Compound & Case & Theory & Remark & Result \\
\hline
a free-standing (001) film of 6 cation layers cut from polar orthorhombic (Pca21) HfO2 & polar axis c, with 1 H2O taken up on each face per 26 Å² cell, faces named by its polarization as cut & r²SCAN+rVV10 & not checked against measurements; the film left that phase as it relaxed, and what it became depends on the search & average bond length d_avg of O coordinated to 3 metal atoms at the surface with negative polarization charge 2.11 Å; mean Bader charge qB of oxygen with 3 cation neighbours at the negatively polarised face -1.33 e \\
a free-standing (101) film of 4 cation layers cut from anatase (I41/amd) TiO2 & 2×1 cell, with 1 × (O replaced by 2 Cl) on each face per 39 Å² cell & r²SCAN+rVV10 & not checked against measurements & ⟨dM–O⟩ for surface μ_3-O 1.96 Å; average Bader charge of 3-fold coordinated surface O -1.18 e \\